Calculated properties

Within r2SCAN, WC-type NbN (P-6m2) is found to have a work of adhesion to GaN(10−10) by r2SCAN of 2.92 J/m² and a wetting ratio with GaN(10−10) by r2SCAN of 0.51.